According to r2SCAN+rVV10, the etch step (*O)SiF3 + COF2(g) → *OCOF + SiF4(g) (COF2 breaking the last Si-O back bond; once the site has reacted with 2 HF) on amorphous SiO2 with 4.1 F per nm² (at the Si that starts bonded to F at 1.56, F at 1.57, F at 1.57 and O at 1.60 Å, whose 1.60 Å bond breaks, 1.45 nm² cell) (remark: one patch of a glass that a learned potential made; one site of one small amorphous model; the surface is metastable, as it has a lower form; charges from the smooth valence density) has a transition-state Bader charge q of the reacting oxygen atom of -1.43 e, a transition-state Bader charge q of the reacting silicon atom of 3.30 e, a transition-state Bader charge q of the reacting carbon atom of 2.26 e and a transition-state Bader charge q of the reacting fluorine atom of -0.67 e.